{"formula": "NaSr2Sn3", "sg": "Cmcm, #63", "xc": "r2SCAN+rVV10", "current spin polarisation (positive for majority spin) [%]": 0.0, "r.m.s. velocity on the Fermi surface [10⁵ m/s]": 5.69, "smallest principal plasma frequency [eV]": 0.76, "bulk resistivity times mean free path, ρ0λ [10⁻¹⁶ Ω m²]": 50.5, "resistivity × electron MFP, best axis [10⁻¹⁶ Ω m²]": 22.1, "resistivity scaling figure of merit ρ0 × λ (worst axis) [10⁻¹⁶ Ω m²]": 483.3}